strontium zirconate (C2/m, no. 12); HSE06; calculated band-gap energy: 5.3 eV
NbAu4 (I4/m); WC; DOS near E_F (about ±0.2 eV): 0.919 states/eV per atom